DFT results

unfunctionalized (0001) face of hexagonal La2O3, C atom (bonded to H and 2 C, and to La of the surface) of intact adsorbed acetylacetone (enol), surface coverage 0.83 nm⁻² by r2SCAN ΔSCF on r2SCAN+rVV10 geometries (remark: not checked against measurements; at best metastable, as a reacted form is lower) → initial-state part of the C 1s shift (relative to C bonded to H and 2 C in gaseous Hacac) -0.49 eV
clean (110) surface of molybdenum, C atom (bonded to H, 2 C and Ru; one of 3 alike) of intact adsorbed (benzene)(1,3-cyclohexadiene)ruthenium, surface coverage 0.89 nm⁻² by r2SCAN ΔSCF on r2SCAN+rVV10 geometries (remark: not checked against measurements; partly dissociated, with a bond stretched by over 18%) → initial-state part of the C 1s shift (relative to C bonded to H, 2 C and Ru in gaseous Ru(C6H6)(chd), a weighted mean over 8 such atoms, after adding the adsorbate-free surface's work function) 1.73 eV